Calculated properties

At the transition-state theory on RPBE with r²SCAN+rVV10's prefactor level, an individual Ir adatom at the Cu(111) B-step with triangular microfacets (remark: the same calculation in r2SCAN+rVV10 missed its lab check on barriers; the adatom is metastable, as it's lower once it enters or rearranges the surface) shows a jump rate per path parallel to the step at its foot, 25 °C of 12000 s⁻¹, a jump rate per path parallel to the step at its foot, 100 °C of 560000 s⁻¹, a jump rate per path parallel to the step at its foot, 250 °C of 4.2e+07 s⁻¹ and a jump rate per path parallel to the step at its foot, 400 °C of 4.6e+08 s⁻¹.
According to transition-state theory on PBEsol, a single Rh adatom at a B-type step on Rh(111) with 50% W in the edge row, at every other site (remark: the same calculation in r2SCAN+rVV10 missed its lab check on barriers; the added element's arrangement is assumed) has a jump rate per path parallel to the step at its foot, 25 °C of 1.2e-06 s⁻¹, a jump rate per path parallel to the step at its foot, 100 °C of 0.0056 s⁻¹, a jump rate per path parallel to the step at its foot, 250 °C of 85 s⁻¹ and a jump rate per path parallel to the step at its foot, 400 °C of 18000 s⁻¹.
At the transition-state theory on r²SCAN+rVV10 level, a homoepitaxial Mo adatom at a close-packed step of Mo(110), Zn solute atoms sitting in every other site of the step edge (remark: this method missed its lab check on barriers; the adatom is metastable, as it's lower once it enters or rearranges the surface; the slab's magnetism may be an artefact; the added element's arrangement is assumed) shows a jump rate per path parallel to the step at its foot, 25 °C of 2.5 s⁻¹, a jump rate per path parallel to the step at its foot, 100 °C of 610 s⁻¹, a jump rate per path parallel to the step at its foot, 250 °C of 320000 s⁻¹ and a jump rate per path parallel to the step at its foot, 400 °C of 1e+07 s⁻¹.
At the transition-state theory on r²SCAN+rVV10 with PBEsol's prefactor level, a single Ru adatom at a square-microfaceted A step of Ru(0001) whose edge has Mg in every third site (remark: this method missed its lab check on barriers; the adatom is metastable, as it's lower once it enters or rearranges the surface; the slab's magnetism may be an artefact; the added element's arrangement is assumed) shows a jump rate per path parallel to the step at its foot, 25 °C of 3.6e-13 s⁻¹, a jump rate per path parallel to the step at its foot, 100 °C of 4.2e-08 s⁻¹, a jump rate per path parallel to the step at its foot, 250 °C of 0.025 s⁻¹ and a jump rate per path parallel to the step at its foot, 400 °C of 39 s⁻¹.
According to transition-state theory on r²SCAN+rVV10, an Ir monomer at an A step, the kind with square microfacets, on Ir(111) (remark: this method missed its lab check on barriers) has a jump rate per path parallel to the step at its foot, 25 °C of 5.8e-09 s⁻¹, a jump rate per path parallel to the step at its foot, 100 °C of 9e-05 s⁻¹, a jump rate per path parallel to the step at its foot, 250 °C of 5.4 s⁻¹ and a jump rate per path parallel to the step at its foot, 400 °C of 2400 s⁻¹.